Computed values

Task: estimate the ωB97X-D3(BJ) result for gaseous NbO(OH)(OiPr)2⁻ (doublet, anion of: hydroxodiisopropoxooxoniobium).
Answer: net Hirshfeld charge on the Nb atom 0.71 e, q_Hirshfeld(terminal O on central Nb) -0.54 e, Hirshfeld (stockholder) charge of coordinated OH -0.35 e, Hirshfeld charge on each isopropoxo ligand -0.41 e, Hirshfeld spin population on the Nb atom 0.78 and integrated spin density on the monoatomic O ligand of the central Nb (Hirshfeld partitioning) 0.03

Task: estimate the ωB97X-D3(BJ) result for gaseous NbPhCl4 (name: tetrachloro(phenyl)niobium).
Answer: net Hirshfeld charge on the Nb atom 0.74 e, HPA charge on the phenyl ligand -0.06 e, lowest net atomic charge on Cl from Hirshfeld population analysis -0.19 e and maximum Cl partial atomic charge (Hirshfeld) -0.15 e